According to r2SCAN (on a learned potential's structures, which DFT didn't relax again where its forces were small, with any size correction from that potential's own relaxations), Al6Ca5O14 (space group Cmc21, No. 36) has a migration energy Em of Cu_i along the easiest route of 0.85 eV.
At the r2SCAN+U (on a learned potential's structures, which DFT didn't relax again where its forces were small, with any size correction from that potential's own relaxations) level, V3Tl2O8 (space group P4bm, No. 100) (ion: Cu, by: interstitial, directions: 1) shows a migration energy Em of Cu_i along the easiest route of 0.8 eV.
At the r2SCAN (on a learned potential's structures, which DFT didn't relax again where its forces were small, with any size correction from that potential's own relaxations) level, Ca9In2O12 (space group Cmcm) shows a migration energy Em of Cu_i along the easiest route of 1.60 eV.
At the r2SCAN (on a learned potential's structures, which DFT didn't relax again where its forces were small, with any size correction from that potential's own relaxations) level, TiMg6O8 (space group Cmcm, No. 63) (ion: Cu, by: interstitial, directions: 1) shows a migration energy Em of Cu_i along the easiest route of 4.94 eV.
According to r2SCAN (on a learned potential's structures, which DFT didn't relax again where its forces were small, with any size correction from that potential's own relaxations), Ba6Ti3Te2O18 (space group Immm) (ion: Cu, by: interstitial, directions: 1) has a migration energy Em of Cu_i along the easiest route of 3.88 eV.
At the r2SCAN+U (on a learned potential's structures, which DFT didn't relax again where its forces were small, with any size correction from that potential's own relaxations) level, La2NaSbO6 (space group P21/c, No. 14) (ion: Cu, by: interstitial, directions: 1) shows a migration energy Em of Cu_i along the easiest route of 0.71 eV.
According to r2SCAN (on a learned potential's structures, which DFT didn't relax again where its forces were small, with any size correction from that potential's own relaxations), HfB2O5 (space group Pbcn, No. 60) has a migration energy Em of Cu_i along the easiest route of 1.32 eV.
At the r2SCAN (on a learned potential's structures, which DFT didn't relax again where its forces were small, with any size correction from that potential's own relaxations) level, Y5Ru2O12 (space group C2/m) shows a migration energy Em of Cu_i along the easiest route of 2.02 eV.